Calculated properties

[DFT (r2SCAN)] orthorhombic lead hafnium titanium oxide (Pb3HfTi2O9) (space group Cmmm), at a pressure of 2 GPa: volume = 13 A^3/atom
[vdW-DF] hexagonal close-packed Zn, (11-20) plane strained biaxially by +2.25% (remark: without LO-TO splitting): highest phonon wavenumber at q = 0 (without LO–TO splitting) = 155 1/cm [measured: unstrained Zn (hcp, P63/mmc): highest zone-centre phonon 4.57 THz (80 K, Γ3+ mode)]
[DFT (PBE)] cubic Hf3GeO8 (space group P-43m), (111) plane strained biaxially by +2%: conduction-band effective mass = 1.50 m0
[DFT (PBEsol)] orthorhombic barium zirconium titanium oxide (Ba2ZrTiO6) (space group Amm2): volume = 14 A^3/atom